formula  symmetry  case  functional  remark  change in the relaxed work of separation per Ga atom (its segregation energy from the crystal to the new surface, negative if it embrittles) [eV]  relative change in the relaxed work of separation (from the pure crystal's) [%]
Ir  Fm-3m, no. 225  cleavage through a sheet of Ga on Ir sites in the (111) plane, Γ_Ga = 3.91 nm⁻² (1 per 4 primitive 2D cells), cell charge q = 0, cleaved between atomic planes spaced by 2.22 Å  RPBE on rescaled r2SCAN geometries  the same calculation in r2SCAN missed its lab check  -0.55  -8.2